Simulation summary

According to rev-vdW-DF2, a neutral Nb vacancy in NbWS2Te2 [P-6m2] (24-atom cell) has a mean outward shift of the defect site's first shell of neighbours of -0.037 Å and a largest shift of a host atom of 0.118 Å.
At the PBEsol level, the Ir_Li⁰ defect in LiIrGa2 [No. 139] (biaxially strained by +1.5% in the (001) plane, cell of 32 atoms) shows a mean outward shift of the defect site's first shell of neighbours of -0.007 Å and a largest shift of a host atom of 0.052 Å.
At the PBEsol level, the Mn_Ba⁰ defect in BaMnO3 [No. 186] (30-atom host supercell) shows a mean outward shift of the defect site's first shell of neighbours of 0.001 Å and a largest shift of a host atom of 0.186 Å.
At the PBE level, a neutral Hf-on-Ba antisite (site 2 of 2) in Ba3HfTi2O9 [Pmm2] (30-atom cell) shows a mean outward shift of the defect site's first shell of neighbours of -0.080 Å and a largest shift of a host atom of 0.224 Å.
According to PBE, the Va_Al⁰ defect in IrPtAl2 [No. 123] (32-atom host supercell) has a mean outward shift of the defect site's first shell of neighbours of -0.017 Å and a largest shift of a host atom of 0.134 Å.
According to PBEsol, a neutral Zr vacancy in HfZr2TiO8 [P-42m] (24-atom cell) has a mean outward shift of the defect site's first shell of neighbours of 0.203 Å and a largest shift of a host atom of 0.251 Å.
At the PBEsol level, the Va_Hf⁰ defect in ScHf2C3 [No. 164] (24-atom host supercell) shows a mean outward shift of the defect site's first shell of neighbours of 0.097 Å and a largest shift of a host atom of 0.104 Å.
At the PBE level, a neutral Zr-on-Hf antisite (site 4 of 4) in ZrHf2N4 [Pm] (28-atom cell) shows a mean outward shift of the defect site's first shell of neighbours of 0.012 Å and a largest shift of a host atom of 0.019 Å.
According to r²SCAN, a neutral P vacancy (site 3 of 5) in In3Ga4P5As2 [Cm] (28-atom cell) has a mean outward shift of the defect site's first shell of neighbours of -0.180 Å and a largest shift of a host atom of 0.470 Å.
According to PBE+D3(BJ), the Ga_In⁰ defect in InGaSe2 [No. 186] (32-atom host supercell) has a mean outward shift of the defect site's first shell of neighbours of -0.144 Å and a largest shift of a host atom of 0.170 Å.
At the PBE level, the Sn_Hf⁰ defect in Ba3Hf2SnO9 [No. 164] (30-atom host supercell) shows a mean outward shift of the defect site's first shell of neighbours of 0.005 Å and a largest shift of a host atom of 0.026 Å.
At the PBEsol level, a neutral La vacancy in rhombohedral LaAlO3 [R-3c] (40-atom cell) shows a mean outward shift of the defect site's first shell of neighbours of 0.094 Å and a largest shift of a host atom of 0.273 Å.
At the PBEsol level, the Fe_Co⁰ defect in Co3NiFe8 [No. 221] (24-atom host supercell) shows a mean outward shift of the defect site's first shell of neighbours of 0.001 Å and a largest shift of a host atom of 0.001 Å.
At the PBE level, the Ge_Si⁰ defect in Ti3Co3GeSi2 [No. 157] (27-atom host supercell) shows a mean outward shift of the defect site's first shell of neighbours of 0.039 Å and a largest shift of a host atom of 0.058 Å.
At the PBE level, a neutral Cd vacancy (site 1 of 3) in MgCd [P3m1] (24-atom cell) shows a mean outward shift of the defect site's first shell of neighbours of -0.033 Å and a largest shift of a host atom of 0.083 Å.
According to PBE+D3(BJ), the Va_Bi⁰ defect (next to 3 Bi and 3 Se) in laitakarite (Bi4Se3) (biaxially strained by +0.8% in the (0001) plane, cell of 28 atoms) has a mean outward shift of the defect site's first shell of neighbours of -0.151 Å and a largest shift of a host atom of 0.288 Å.